First-principles data

compound	symmetry	method	lattice constant a [Å]	lattice constant b [Å]	lattice constant c [Å]	density [g/cm³]	mean distance to the nearest neighbour [Å]	mean distance from Zr to its 6 nearest neighbours [Å]
ZrSnS2Se2	P2/m	PBE+D3(BJ)	5.890	3.715	6.481	5.061	2.623	2.656